First-principles data

Task: estimate the DFT-PBEsol result for TiIr2W (P4/mmm, tetragonal).
Answer: resistivity times mean free path, ρλ (mean over directions) 7.274 10⁻¹⁶ Ω m², resistivity times mean free path, ρλ (in the basal plane) 6.892 10⁻¹⁶ Ω m², resistivity times mean free path, ρλ (along c) 8.181 10⁻¹⁶ Ω m², Poisson's ratio (Hill average) 0.314, longitudinal speed of sound in a polycrystal 5.160 km/s and transverse speed of sound in a polycrystal 2.686 km/s

Q: What does DFT-r2SCAN give for TaZrGe2 (P4/mmm, tetragonal)?
A: The resistivity times mean free path, ρλ (mean over directions) is 13.97 10⁻¹⁶ Ω m², the resistivity times mean free path, ρλ (in the basal plane) is 15.10 10⁻¹⁶ Ω m², the resistivity times mean free path, ρλ (along c) is 12.17 10⁻¹⁶ Ω m², the Poisson's ratio (Hill average) is 0.292, the longitudinal speed of sound in a polycrystal is 4.985 km/s and the transverse speed of sound in a polycrystal is 2.702 km/s.

Task: estimate the DFT-r2SCAN result for MoNb2 (P-3m1, trigonal).
Answer: resistivity times mean free path, ρλ (mean over directions) 5.464 10⁻¹⁶ Ω m², resistivity times mean free path, ρλ (in the basal plane) 5.489 10⁻¹⁶ Ω m², resistivity times mean free path, ρλ (along c) 5.415 10⁻¹⁶ Ω m², Poisson's ratio (Hill average) 0.375, longitudinal speed of sound in a polycrystal 5.476 km/s and transverse speed of sound in a polycrystal 2.446 km/s

Q: What does DFT-r2SCAN give for Al2AgTi (I-4m2, tetragonal)?
A: The resistivity times mean free path, ρλ (mean over directions) is 9.585 10⁻¹⁶ Ω m², the resistivity times mean free path, ρλ (in the basal plane) is 11.48 10⁻¹⁶ Ω m², the resistivity times mean free path, ρλ (along c) is 7.203 10⁻¹⁶ Ω m², the Poisson's ratio (Hill average) is 0.291, the longitudinal speed of sound in a polycrystal is 5.893 km/s and the transverse speed of sound in a polycrystal is 3.199 km/s.